Simulation summary

At the GW (G₀W₀@r2SCAN) level, ordered Hg0.2Mg0.8Se0.4Te0.6 (space group R3m) (under uniaxial strain of +1.6% in the [11-20] direction) shows a theoretical direct band gap of 1.768 eV. According to LDA, Ga1 In1 O6 W1 (space group P-31c) has a theoretical direct band gap of 2.685 eV. According to HSE12, C10H2I2O2S2 (space group P21/c) (at 1.5 GPa) has a theoretical direct band gap of 1.587 eV and a hole effective mass mh* harmonically averaged over directions of 1.048 m₀. According to evGW0@r2SCAN, Ba1 Cs2 Pb2 Te4 (space group C2/m) has a theoretical direct band gap of 1.633 eV. At the HSE06 level, Ca3 N2 (space group P-3m1) shows a theoretical direct band gap of 2.896 eV. In the lab, Ca3 N2 (α, anti-bixbyite, Ia-3) shows a band gap of 1.55 eV. At the optB88-vdW level, C2H4N4 (space group P21/c) (pressure: 1.5 GPa) shows a theoretical direct band gap of 4.983 eV. According to B3LYP, Na2 Sn1 Te4 Zn1 (space group I-4) has a theoretical direct band gap of 2.299 eV. According to HSE06+D3(BJ), F (space group C2/m) has a theoretical direct band gap of 6.560 eV.